DFT results

Crystal & Space group & System & Method & Remark & Result \\
\hline
cubic Bi₅Y₃O₁₂ & I4̄3m & - & DFT (r2SCAN) & - & mean Bader effective charge QB of Y 2.29 e; mean Bader effective charge QB of Bi 1.78 e; mean Bader effective charge QB of O -1.31 e \\
Sr4Pt & Cmce & - & r²SCAN+rVV10 & - & volume-normalized absorption cross section of a small nanosphere in water (400–700 nm) 60 μm²/μm³; volume-normalized absorption cross section of a small nanosphere in water (700–1350 nm) 7.6 μm²/μm³ \\
tetragonal AlRu₄Zr₅ & P4/mmm & - & DFT (r2SCAN) & - & 4d orbital population per Zr atom (occupied states) 3.0; occupied Zr 4d band center relative to the Fermi level -2.92 eV; 4d orbital population per Ru atom (occupied states) 7.4; occupied Ru 4d band center relative to the Fermi level -2.98 eV; 3p orbital population per Al atom (occupied states) 2.3; occupied Al 3p band center relative to the Fermi level -3.00 eV \\
trigonal MnNiZnF₆ & P3̄1c & - & r²SCAN+U & - & hole effective mass mh* in the (001) plane 5.3 m0; hole effective mass along c 3.7 m0 \\
La2PtGe & P21/m & - & DFT (r2SCAN) & - & average volume of lanthanum atoms by Bader partitioning 23.3 Å³; average volume of platinum atoms by Bader partitioning 30.5 Å³; average volume of germanium atoms by Bader partitioning 29.8 Å³ \\
monoclinic C₄H₈BNaO₄ & C2/c & - & GW (G₀W₀@r²SCAN) & - & calculated VBM–CBM gap 8.25 eV \\
SrNi(SeO4)2 & R-3 & - & hybrid DFT (HSE06) & - & calculated VBM–CBM gap 5.06 eV \\
orthorhombic ZrHf₆Sc & Amm2 & - & DFT (r2SCAN) & - & principal component of the electric field gradient at the scandium site 2.42 ×10²¹ V/m²; Sc-site field-gradient asymmetry parameter 0.02; magnitude of e²qQ/h at the Sc site 12.9 MHz; Sc NQR frequency ν_NQR (highest line) 2.76 MHz; principal component of the electric field gradient at the zirconium site 6.77 ×10²¹ V/m²; Zr-site field-gradient asymmetry parameter 0.19 \\
orthorhombic VBa₂S₃F₂ & Pnma & - & DFT (r2SCAN) & - & 2p orbital population per F atom (occupied states) 5.7; centroid of the occupied F 2p PDOS (E_VBM = 0) -4.60 eV \\
rhombohedral HfSc₂N₂ & R3̄m & - & DFT (r2SCAN) & - & magnitude of e²qQ/h at the Hf site 94.1 MHz; Hf NQR frequency ν_NQR (highest line) 20.2 MHz; principal component of the electric field gradient at the nitrogen site 0.08 ×10²¹ V/m²; N-site field-gradient asymmetry parameter 0.00; magnitude of e²qQ/h at the N site 0.038 MHz; N NQR frequency ν_NQR (highest line) 0.028 MHz \\
rhombohedral IrCaK₃O₆ & R3̄c & - & DFT (r2SCAN) & - & 3d-projected local density of states at the Fermi level per eV per calcium atom 0.12; 5d-projected local density of states at the Fermi level per eV per iridium atom 2.38; 2p-projected local density of states at the Fermi level per eV per oxygen atom 0.71 \\
orthorhombic Mo₂HoKO₈ & Pbcn & - & r²SCAN shifted to the HSE06 gap & 4f levels left out & threshold energy for direct absorption of 1 per micrometer 5.23 eV; calculated E_onset − Eg 0.23 eV; threshold energy for direct absorption of 10 per micrometer 5.46 eV; α at 589 nm (direct transitions only) 0.00 per μm; ideal solar cell efficiency for a 0.5 μm thick absorber with direct absorption only 0.0 % \\
monoclinic Pt₂Ba₆AsI₃ & C2/m & - & r²SCAN+rVV10 & - & cell volume per atom 39.1 A^3/atom \\
TlCr2SnO8 & C2/m & 119Sn Mössbauer spectrum & DFT (r2SCAN) & - & Sn isomer shift relative to CaSnO₃ or SnO₂ 0.17 mm/s; QS(Sn) -0.13 mm/s; principal component of the electric field gradient at the tin site 1.57 ×10²¹ V/m²; Sn-site field-gradient asymmetry parameter 0.21 \\
monoclinic HgNaBrF₂ & P2₁/m & - & r²SCAN+rVV10 & - & cell volume per atom 19.3 A^3/atom \\
orthorhombic MoNb & Imma & - & DFT (r2SCAN) & - & average volume of niobium atoms by Bader partitioning 15.5 Å³; average volume of molybdenum atoms by Bader partitioning 17.9 Å³ \\